Calculated properties

* the gas-phase dissociative electron attachment e⁻ + RuCl(CO)4 → Ru(CO)4 + Cl⁻: PBE0-D3(BJ)//ωB97X-D3(BJ) (remark: not checked against measurements) thermochemical onset at 0 K -0.68 eV
* the aqueous cleavage of the Ga-N bond of Ga(OH)2(H2O)-NHGa(OH)2(H2O) (a cluster model of GaN) by water (helped by NH3), 3 further explicit waters, etchant at 1 mol/L, hydrolysis: PBE0-D3(BJ)/SMD//B3LYP-D4 (remark: this method missed its lab check; the change with temperature is unreliable; the metal has fewer neighbors than in many solids, so may react far more easily than its film; the metal may hold too few waters; ωB97M-V's barriers on metals are below measured ones; forms with a further bridge, which can be much lower, were left out) per-bond log10 TST rate (rate in s⁻¹) for 1 M etchant at T = 80 °C 2.8
* 4H-SiC, point defect W_{i}, 4H polytype, charge +1, spin 1/2, about C3v symmetry, nucleus: W with 6 C at 2.19 to 2.31 Å and 6 Si at 2.21 to 2.55 Å, part of the defect and with the most spin: DD-PBE0 on HSE06 geometries (remark: transition-metal guests' couplings missed their lab check; much of the isotropic part may be the PAW potential's error; the PAW potential made test molecules' isotropic parts too large; the orbital term is left out, and may be large; the isotropic part lacks core polarization) A_iso(¹⁸³W) -94.8 MHz
* gaseous 4-CF3C6H4NH2⁺, doublet, cation of: 4-(trifluoromethyl)aniline: ωB97X-D3(BJ) N–H bond length 1.013 Å, N–C bond length 1.325 Å, shortest C–C bond length 1.370 Å, max. bond length d(C-C) 1.526 Å, C–H bond length 1.093 Å, C–F bond length 1.340 Å